DFT results

BEEF-vdW on rev-vdW-DF2 geometries gives an ordered monolayer of the carboxylic acid C3H6O2 (R-COOH → RCOO* + ½ H2, R = ethyl) on bare W(110) (3.54 molecules per nm², 1 per cell) (remark: not checked against measurements) a φ (uncoated substrate) of 5.05 eV.